When the V3WB4 (211) surface (Amm2, #38) is calculated with r²SCAN, the activation barrier Ea for dissociative adsorption of H2O(g) calculated with the r2SCAN functional is 0.00 eV, the activation barrier Ea for H2O(ads) dissociation calculated with the r2SCAN functional is 0.65 eV, the TS energy for H2O bond scission calculated with the r2SCAN meta-GGA is -0.30 eV, the r2SCAN-calculated energy of nondissociative adsorption of H2O is -0.95 eV and the H2O dissociated-state energy with the fragments next to each other (r2SCAN meta-GGA) is -1.38 eV.

When the ThAl2Si2 (0001) surface (P-3m1, #164) is calculated with r²SCAN, the activation barrier Ea for dissociative adsorption of H2O(g) calculated with the r2SCAN functional is 0.00 eV, the activation barrier Ea for H2O(ads) dissociation calculated with the r2SCAN functional is 0.53 eV, the TS energy for H2O bond scission calculated with the r2SCAN meta-GGA is -0.10 eV, the r2SCAN-calculated energy of nondissociative adsorption of H2O is -0.63 eV and the H2O dissociated-state energy with the fragments next to each other (r2SCAN meta-GGA) is -0.79 eV.